Na3MgRu2O6 (P-1) | r2SCAN | electron mass (at 10° from [110]): 4.3 m_e | electron mass (at 16° from [1−10]): 8.3 m_e | electron mass (at 12° from the normal to the ab plane): 16 m_e
KCa2TcN4 (Pmn21) | r2SCAN | electron mass (along b): 2.0 m_e | electron mass (along c): 2.2 m_e | electron mass (along a): 28 m_e